First-principles data

- Si(100) (2×1) reconstructed surface with every dimer atom capped by one H, reaction Mo(MeCp)(CO)2(NO) → Mo(MeCp)(CO)(NO)* + CO (Mo(MeCp)(CO)2(NO) = dicarbonyl(methylcyclopentadienyl)(nitrosyl)molybdenum), 1.18 nm² cell: HSE06-D3(BJ)//r2SCAN+rVV10 (remark: r2SCAN+rVV10 missed its lab check on barriers) activation barrier (from the adsorbed state) 1.50 eV, transition-state energy (relative to the separated reactants) 0.80 eV
- F/α-cristobalite SiO₂(101) at a coverage of 4.9 nm⁻², etch step (*O)2SiF2 + CF4(g) → (*O)SiF3 + *OCF3 (CF4 breaking the Si-O back bond; once the site has reacted with 1 HF), 1.63 nm² cell: rev-vdW-DF2//r2SCAN+rVV10 (remark: r2SCAN+rVV10 missed its lab check on barriers) activation barrier (from the adsorbed state) 3.16 eV, transition-state energy (relative to the separated reactants) 2.99 eV, reverse barrier 2.39 eV, overall barrier (largest rise from any state to a later one) 3.16 eV